Simulation summary

formula  system  functional  remark  Ta 4f7/2 CLS relative to the substrate component [eV]
distorted, bare (100) slab of cubic TaN  surface Ta atom (bonded to 5 N, and to S of the adsorbate; 0.6 Å below the adsorbate-free surface's top heavy atom) beside intact adsorbed EtSH, at a coverage of 0.65/nm²  RPBE ΔSCF on r2SCAN+rVV10 geometries  its lab check passed, but had no case like this; the thin slab distorts; the surface is metastable, as it has a lower form; the slab is probably too thin, so it may be 0.4 eV off  -0.16